r2SCAN+D3(BJ) predicts that a Hg_Ga center in ordered In0.75Ga0.25Se (space group P3m1, no. 156) (1/4 substitution) has an energy of substitution of 1.1 eV. MS0 predicts that ZrGeO4 (zirconium germanate) (space group I41/amd, no. 141) has a theoretical E_gap of 5.0 eV. r²SCAN predicts that the (100) surface plane of Hf3C2O (space group C2/m, no. 12) (thickness t = 9.7 Å) has a theoretical E_gap of 0.0 eV. r²SCAN gives a film with its surfaces parallel to the (110) planes of Ta4Rh (approx. thickness: 10 Å, orientation: {310} (parent cubic basis), substitution: Ti for outermost Ta) a vacuum work function of 3.7 eV. LDA predicts that the (001) surface plane of Pd8AuSn2 (space group C2/m, no. 12) (thickness t = 12.1 Å) has a density of states within about 0.2 eV of the Fermi energy of 0.609 states/eV per atom. GGA-PBEsol gives Ti2Si3Nb2C7 (space group Cm) a density of states within about 0.4 eV of the Fermi energy of 0.301 states/eV per atom. GGA-PBEsol gives SiGeC2 (space group Cm) a me* of 0.46 m_e. HSE predicts that a N_O center in Ca4OCl6 (space group P63mc, no. 186) (1/4 substitution) has a theoretical largest gap near EF of 3.179 eV, a theoretical E_LUMO − E_HOMO of 1.987 eV and a total spin moment ms of the cell of 1 μ_B. HSE gives the (110) surface of MgY5Sc4 (space group P4/mmm) (7.3 Å film) a density of states within about 0.2 eV of the Fermi energy of 1.475 states/eV per atom. r2SCAN+rVV10 gives a Bi_Sb center (next to 3 Cr and 3 Fe) in CrFe3Sb4 (space group P-3m1, no. 164) (1/16 substitution) (remark: doubtful: the run may have ended in a false, metastable or unconverged electronic or spin state) a density of states within about 0.4 eV of the Fermi energy of 0.721 states/eV per atom, a spin polarization P close to the Fermi level of -32.24 %, a total spin moment ms of the cell of 42.48 μ_B and a largest local spin magnetic moment μ_spin of 3.439 μ_B. r²SCAN predicts that a neutral Vac_C center (site 2 of 3) in ordered Ta0.2Nb0.8C (space group R-3m, no. 166) (cell size N_atoms = 40) has a density of states within about 0.4 eV of the Fermi energy of 0.358 states/eV per atom. MACE-MPA-0 (machine-learned potential) gives a neutral Vac_Ga center (site 1 of 2) in ScGa3Al2N6 (space group P-4m2, no. 115) (48-atom host supercell, chemical potentials taken from the elemental phases) (remark: doubtful: the cell, or its vacuum, may be too small for this result) a ΔEf of 5.3 eV. r2SCAN+SOC gives the (100) surface of TaWAu (space group P4/nmm) (4.9 Å film) a vacuum work function of 4.1 eV. r²SCAN gives NiAl2 (space group Fm-3m, no. 225) a density of states within about 0.4 eV of the Fermi energy of 0.435 states/eV per atom. PBEsol+SOC gives the (110) surface plane of MnRhNiGa (space group F-43m, no. 216) (thickness t = 4.2 Å) a magnetization M of 1.1 μB per atom. HISS predicts that a sheet of SrTl2O2 (space group R-3m) (3 layers) has a theoretical E_gap of 2.9 eV. rMS-RPBEl predicts that CaRhZn (space group Pnma, no. 62) has a density of states within about 0.4 eV of the Fermi energy of 0.427 states/eV per atom. GGA-PBEsol gives the (11-20) surface plane of SrLaCu2As2 (space group P-3m1, no. 164) (thickness t = 6.2 Å) a theoretical E_gap of 0.0 eV. r²SCAN gives the (11-20) surface plane of V2SiN2S2 (space group P-6m2, no. 187) (thickness t = 7.5 Å) a surface energy per unit area of 1.5 J/m^2. LDA predicts that a Ta_Ti center in Ti2Ru (space group I4/mmm, no. 139) (1/18 substitution) (remark: doubtful: it includes the strain energy of another functional's geometry) has an energy of substitution of 0.1 eV. GGA-PBEsol predicts that a neutral Vac_Al center (site 2 of 4) in Ti2TaRuAl4 (space group Pmm2, no. 25) (cell size N_atoms = 32) has a density of states within about 0.4 eV of the Fermi energy of 0.751 states/eV per atom. r²SCAN predicts that a neutral H_i center in Li2WF6 (space group P-31m, no. 162) (27-atom host supercell, chemical potentials taken from the elemental phases) has a ΔEf of 2.2 eV. HSE06+D3(BJ) predicts that a neutral Vac_Te center in TiTe2 (titanium ditelluride) (space group R-3m, no. 166) (36-site supercell, μ_Ti at the Ti-rich limit) (remark: doubtful: it includes the strain energy of another functional's geometry) has a ΔEf of 1.6 eV. GGA-PBEsol gives a (11-20) film of TaTiSi2 (about 7 Å thick ({110} on the underlying cubic axes)) a unit-cell parameter a of 6.178 Å, a b lattice parameter of 6.250 Å, an average nearest-neighbor distance of 2.488 Å and a geometric thickness (center to center of the outermost atoms) of 5.902 Å.